When the (0001) surface of Re3Co (P63/mmc) is calculated with r2SCAN meta-GGA, the surface energy is 2.91 J m-2. When the (10-11) surface of rhombohedral Sr4HfO6 (No. 167) is calculated with r2SCAN meta-GGA, the surface energy is 1.04 J m-2. When the (101) surface of L10 TiGa (P4/mmm) is calculated with DFT-LDA, the surface energy is 1.89 J m-2. When the (011) surface of Lu3Pd2Ga9 (Immm) is calculated with r2SCAN meta-GGA, the surface energy is 1.10 J m-2. When the (11-23) surface of rhombohedral Zn3AlAsS3 (No. 160) is calculated with r2SCAN meta-GGA (remark: may be polar), the surface energy is 0.79 J m-2. We ran r2SCAN meta-GGA on the (221) surface of cubic Ti6AlSb (No. 200) and found that its surface energy is 1.80 J m-2. When the (10-10) surface of trigonal Zn35MnO36 (No. 156) is calculated with r2SCAN meta-GGA, the surface energy is 1.11 J m-2. We ran r2SCAN+rVV10 on the (110) surface of B2 Mg0.5Hg0.5 and found that its surface energy is 0.77 J m-2. When the (221) surface of orthorhombic FeAl6 (No. 63) (no spin) is calculated with r2SCAN meta-GGA, the surface energy is 1.30 J m-2. We ran r2SCAN meta-GGA on the (011) surface of orthorhombic Hf2Ga2Al (No. 43) and found that its surface energy is 1.95 J m-2. When the (100) surface of HfOsAs (F-43m) is calculated with r2SCAN meta-GGA, the surface energy is 1.58 J m-2. We ran r2SCAN meta-GGA on the (210) surface of orthorhombic cadmium germanium nitride (No. 33) and found that its surface energy is 1.58 J m-2. When the (100) surface of BaGa2GeS6 (P1) is calculated with r2SCAN meta-GGA (remark: may be polar), the surface energy is 0.56 J m-2. When the (10-11) surface of hexagonal K3Bi (P63/mmc) is calculated with r2SCAN+rVV10, the surface energy is 0.29 J m-2. When the (11-22) surface of hexagonal Pd2BiTe (No. 187) is calculated with r2SCAN+rVV10, the surface energy is 0.79 J m-2. When the (211) surface of tetragonal Ba5In4Bi5 (No. 104) is calculated with r2SCAN+rVV10, the surface energy is 0.62 J m-2. We ran r2SCAN meta-GGA on the (102) surface of Ba2HfTiO6 (P4mm) and found that its surface energy is 1.31 J m-2. We ran r2SCAN meta-GGA on the (111) surface of tetragonal pentatungsten trisilicide and found that its surface energy is 2.13 J m-2. We ran r2SCAN meta-GGA on the (041) surface of orthorhombic Ti2Zn2Al (No. 65) and found that its surface energy is 1.67 J m-2. We ran r2SCAN meta-GGA on the (001) surface of Mg8Hg4Zn3BeS16 (I-4m2) and found that its surface energy is 0.68 J m-2. We ran DFT (PBEsol) on the (211) surface of orthorhombic HfZnAl (No. 74) and found that its surface energy is 1.98 J m-2. We ran r2SCAN meta-GGA on the (010) surface of orthorhombic Nb5Ir7 (No. 25) and found that its surface energy is 2.26 J m-2. We ran r2SCAN meta-GGA on the (210) surface of cubic LiWRu2 (No. 225) and found that its surface energy is 2.79 J m-2. We ran r2SCAN meta-GGA on the (102) surface of orthorhombic Zr2NbC3 (No. 62) and found that its surface energy is 1.85 J m-2. We ran r2SCAN meta-GGA on the (13-2) surface of monoclinic BaW2O6 (No. 12) and found that its surface energy is 0.68 J m-2. When the (21-31) surface of hexagonal LaPd3Pt2 (No. 191) is calculated with r2SCAN meta-GGA, the surface energy is 1.55 J m-2. When the (01-12) surface of rhombohedral Au31InS16 (No. 166) is calculated with r2SCAN meta-GGA, the surface energy is 0.38 J m-2. We ran r2SCAN meta-GGA on the (10-12) surface of AlZr3N2 (P63/mmc) and found that its surface energy is 1.87 J m-2. When the (100) surface of tetragonal Zn2SiSe4 (No. 82) is calculated with r2SCAN+rVV10, the surface energy is 0.59 J m-2. When the (101) surface of monoclinic Mn2Ga2Ge (No. 12) is calculated with r2SCAN meta-GGA, the surface energy is 1.01 J m-2. When the (113) surface of orthorhombic Lu3Ge4 (No. 63) is calculated with r2SCAN meta-GGA, the surface energy is 1.09 J m-2. When the (121) surface of triclinic Y16CrMo15O48 (No. 2) is calculated with r2SCAN+U, the surface energy is 1.63 J m-2.